First-principles data

DFT (r2SCAN) run on KSb4O6I (space group P6/mmm) finished: hole effective mass in the ab plane = 0.65 m_e, effective mass of holes in the c direction = 3.3 m_e
DFT (r2SCAN) run on Fe5NiAl6 (space group Cmmm) finished: first-neighbor distance r(Fe–Al) = 2.52 angstrom, first-neighbor distance r(Ni–Al) = 2.52 angstrom
DFT (r2SCAN) run on Ca5PtAu2 (space group Pbam) finished: 400–700 nm absorption cross section per volume of a sphere in water in the small-particle limit = 48 μm²/μm³, 700–1350 nm absorption cross section per volume of a sphere in water in the small-particle limit = 5.7 μm²/μm³
r2SCAN+rVV10 run on Y6Bi3Sb2Te (space group C2/m) finished: C11 = 147 GPa, C12 = 20.1 GPa, C13 = 23.9 GPa, C22 = 114 GPa, C23 = 57.4 GPa, C33 = 109 GPa
r2SCAN+rVV10 run on Ga7Te10 (space group R32) finished: C11 = 44.6 GPa, C12 = 12.6 GPa, C13 = 13.2 GPa, C33 = 63.6 GPa, C44 = 17.5 GPa, C14 = -2.1 GPa
DFT (r2SCAN) run on VRh2Pt3 (space group Fddd) finished: electron occupation of the 3d subshell per vanadium atom = 3.7, vanadium 3d band centre (filled states only, Fermi level at zero) = -2.23 eV, electron occupation of the 4d subshell per rhodium atom = 8.2, rhodium 4d band centre (filled states only, Fermi level at zero) = -2.85 eV, electron occupation of the 5d subshell per platinum atom = 8.9, platinum 5d band centre (filled states only, Fermi level at zero) = -3.90 eV
DFT (r2SCAN) run on TbRu2CP (space group Cmcm) finished: C44 = 65.5 GPa, C55 = 103 GPa, C66 = 80.8 GPa
DFT (r2SCAN) run on AgAuZn4 (space group C2/m) finished: closest Zn–Zn contact distance = 2.65 angstrom, first-neighbor distance r(Au–Zn) = 2.76 angstrom, first-neighbor distance r(Ag–Zn) = 2.77 angstrom
r2SCAN with spin–orbit coupling run on SnVF4 (space group Cmmm) finished: μ_orb of V (spins ∥ a) = -0.033 Bohr magnetons, V orbital magnetic moment (spin quantization axis along b) = -0.026 Bohr magnetons
hybrid DFT (HSE06) run on UMoO4 (space group Cmmm) finished: computed electronic band gap = 1.34 eV
DFT (r2SCAN) run on YAu2Zn2 (space group I4/mmm) finished: computed electronic band gap = 0.00 eV
r2SCAN+rVV10 run on In2GaBi2 (space group Ibam) finished: ΔH_f = 0.09 eV/atom
hybrid DFT (HSE06) run on CaLaNiO4 (space group I4mm) finished: computed bandgap E_g for a single spin orientation = 3.53 eV
r2SCAN+rVV10 run on YAgTeS (space group R-3m) finished: average net Bader charge per Ag atom = 0.20 e, average net Bader charge per Y atom = 1.98 e, average net Bader charge per Te atom = -0.84 e, average net Bader charge per S atom = -1.34 e
r2SCAN+rVV10 run on La5In2Bi2 (space group Cmce) finished: plasma frequency = 1.12 eV, √⟨v_F²⟩ = 1.55 ×10⁵ m/s, electrical resistivity times electron MFP = 66.8 ×10⁻¹⁶ Ω m², lowest plasma frequency ω_p = 1.01 eV, ω_p,max = 1.21 eV, best-axis ρλ = 58.9 ×10⁻¹⁶ Ω m²
DFT (r2SCAN) run on La2Pt3CuSb4 (space group P-4m2) finished: La 5d PDOS at E_F (states/eV/La atom) = 0.34, La 4f PDOS at E_F (states/eV/La atom) = 0.096, Pt 5d PDOS at E_F (states/eV/Pt atom) = 0.19, Cu 3d PDOS at E_F (states/eV/Cu atom) = 0.077, Sb 5s PDOS at E_F (states/eV/Sb atom) = 0.027, Sb 5p PDOS at E_F (states/eV/Sb atom) = 0.23